DFT results

When an O atom (bonded to 1 In and 3 Zn; 2.94 Å from the defect) at an O vacancy holding two H (charge 0; as two H on metals; the missing O was bonded to 1 In, 1 Ga and 1 Zn; nearest metals Zn at 2.6 Å, In at 2.6 Å, Ga at 2.7 Å, Zn at 2.9 Å and Zn at 3.2 Å) in amorphous InGaZnO4 with a low mass density of 5.53 g cm⁻³ is calculated with r2SCAN (remark: such values missed their lab check; a learned potential made the glass; the sign means little, as η is near 1), the quadrupole coupling C_Q of ¹⁷O is 2.90 MHz and the field-gradient asymmetry η is 0.93.